Compound  Case  Theory  Remark  Result
amorphous SiO2 with 1.4 free OH per nm²  etch step (*O)2SiF2 + HF(g) + HF(g) → (*O)SiF3 + *OH + HF(g) (HF breaking the Si-O back bond, with a second HF as the proton's relay; once the site has reacted with 1 HF), at the Si that starts bonded to F at 1.58, F at 1.58, O at 1.59 and O at 1.60 Å, whose 1.60 Å bond breaks, 1.45 nm² cell  HSE06-D3(BJ)//r2SCAN+rVV10 with a CCSD(T) cluster correction  r2SCAN+rVV10 missed its lab check on barriers; a lower adsorbed state, with the proton already passed, may exist; one patch of a glass that a learned potential made; one site of one small amorphous model; the surface is metastable, as it has a lower form  activation energy from the adsorbed state 0.89 eV
silicon (100)-(2×1) with a single chlorine on each dimer atom  etch step (*Si)2(*SiCl)Si• + IF5(g) → (*Si)2(*SiCl)SiF + IF4(g) (the dangling bond taking F from IF5), 1.18 nm² slab cell  RPBE//r2SCAN+rVV10  r2SCAN+rVV10 missed its lab check on barriers; semilocal DFT tends to lower or remove radicals' barriers  activation energy from the adsorbed state -0.02 eV; transition state energy with respect to the separated reactants 0.19 eV
otherwise clean Si(001)-(2×1) with all first-layer atoms being Ge  reaction SiCl2* → SiCl* + Cl* (decomposition of an adsorbed fragment; the group's Cl moves to a surface Ge atom that is two bonds from its site) bridging the two atoms of one dimer (Ge and Ge), in-plane supercell area 2.36 nm²  r2SCAN+rVV10  this method missed its lab check on barriers  forward activation energy 0.90 eV; activation energy for the back reaction 0.46 eV